According to DFT (PBE), Be3Sc2C3 (P6_3/mmc, hexagonal) has a magnetization M of 0.0 μB per atom.
At the DFT (r2SCAN) level, Pd2RbCsCl6 (Fm-3m, cubic) shows a magnetization M of 0.0 μB per atom.